Calculated properties

Task: estimate the DFT-r2SCAN result for rhombohedral magnesium zirconate [R3̄c, no. 167].
Answer: calculated minimum direct band gap 4.728 eV